Compound  Symmetry  Case  Theory  Result
Pt3Ag2  I4/mmm  (001) surface, 10.1 Å film  LDA  calculated band gap 0.00 eV
Sc3CF3  R-3  sheet, 1 layer  HSE06+D3(BJ)  work function 3.05 eV